According to PET-OMat-S (machine-learned potential), hexagonal Rb3Sb (P63/mmc) has a V/N of 51 Å³/atom.
According to HSE06@PBE, YGa2AlN4 (P-42m) has a theoretical lowest direct bandgap of 3.401 eV.